When ZrPt2In (Pmmm) is calculated with r2SCAN, the density of electronic states g(E) within roughly 0.2 eV on either side of the Fermi level is 0.512 states/eV per atom, the avg. Fermi velocity v_F is 4.879 10⁵ m/s, the Drude plasma energy ħω_p averaged over directions is 4.656 eV and the bulk resistivity × MFP, directional mean is 13.14 10⁻¹⁶ Ω m². When InAgPdCo (Pmmm, no. 47) is calculated with r²SCAN+SOC, the density of electronic states g(E) within roughly 0.2 eV on either side of the Fermi level is 0.379 states/eV per atom, the maximum spin magnetic moment on a single atom is 1.898 μ_B and the maximum magnitude of the site-projected orbital moment is 0.066 μ_B. We ran SOGGA11 on Pt3TiSc2 (Immm, no. 71) and found that its density of electronic states g(E) within roughly 0.2 eV on either side of the Fermi level is 0.597 states/eV per atom. We ran HSE03 on TiRuCN (I-4m2) and found that its density of electronic states g(E) within roughly 0.2 eV on either side of the Fermi level is 0.435 states/eV per atom. When Ni2PdCo (R3m, no. 160) (-1.2% biaxial strain in the (0001) plane) is calculated with PBEsol, the density of electronic states g(E) within roughly 0.2 eV on either side of the Fermi level is 1.231 states/eV per atom, the avg. Fermi velocity v_F is 2.878 10⁵ m/s, the spin polarisation near the Fermi level is -70.47 %, the maximum spin magnetic moment on a single atom is 1.830 μ_B, the total energy per atom referenced to zero strain is 4.593 meV atom⁻¹ and the average in-plane stress (tensile positive) is -5.588 GPa. When PdAgZn2 (Fm-3m) is calculated with WC, the density of electronic states g(E) within roughly 0.2 eV on either side of the Fermi level is 0.310 states/eV per atom and the avg. Fermi velocity v_F is 11.40 10⁵ m/s. When La2CdAl7 (P4mm) is calculated with HISS (remark: doubtful: the average over energy may be far from the value at the Fermi level itself, and can even change the other way), the density of electronic states g(E) within roughly 0.2 eV on either side of the Fermi level is 0.346 states/eV per atom. When SrBa3 (Fm-3m, no. 225) is calculated with WC, the density of electronic states g(E) within roughly 0.2 eV on either side of the Fermi level is 1.526 states/eV per atom and the avg. Fermi velocity v_F is 2.383 10⁵ m/s.